Simulation summary

* orthorhombic BaSrHfTiO₆ [Pmmm], -1% isotropic strain within the (100) plane: DFT-PBEsol mean electron mass 0.61 electron masses
* GeSb2Se4 [R3m]: LAK mean electron mass 0.26 electron masses
* tetragonal Zn₄GeSiO₈ [I4̄]: DFT (r2SCAN) mean electron mass 0.32 electron masses
* triclinic Li₂ZnTiH₈ [P1̄], ε = +3% along [001], all other strain components zero: DFT-PBE (remark: doubtful) mean electron mass 1.49 electron masses
* elpasolite Cs₂AgInCl₆, (001) in-plane biaxial strain of +4.5%, no out-of-plane cell relaxation: DFT-PBE mean electron mass 0.39 electron masses
* monoclinic LaLuSi₂O₇ [C2], shear strain of +6.75% between the [100] and [010] directions: DFT-PBE mean electron mass 0.55 electron masses
* Ruddlesden-Popper Sr₂ZrO₄ [I4/mmm], ε = -2.4% along [001], all other strain components zero: GLLB-SC (remark: doubtful) mean electron mass 0.62 electron masses
* trigonal Rb₄ZrPtBr₁₂ [P3̄m1]: DFT-PBE mean electron mass 1.05 electron masses
* SrCaSn2O6 [P4/mmm], on the lattice of SrPbSn2O6: DFT (r2SCAN) mean electron mass 0.22 electron masses
* orthorhombic Te₆O₁₁Br₂ [Cmcm], shear strain of +4.5% between the [001] and [010] directions: DFT (r2SCAN) mean electron mass 1.01 electron masses
* tetragonal Pb₂SnTiO₆ [P4mm]: DFT-PBEsol mean electron mass 0.44 electron masses
* monoclinic In₃Ga₅TeSe₇ [Cm]: PBE+D3(BJ) mean electron mass 0.09 electron masses
* tetragonal LaCuOTe [P4/nmm]: DFT-PBE mean electron mass 0.47 electron masses
* monoclinic SnGe₂SiO₈ [C2/m], +0.5% isotropic strain within the (001) plane: PBEsol+D3 mean electron mass 0.25 electron masses
* hexagonal La₄MgOS₆ [P6₃mc]: DFT-PBE mean electron mass 2.38 electron masses
* GaAlAsP [Pm], -3% uniaxial strain along [010]: optB88-vdW mean electron mass 0.31 electron masses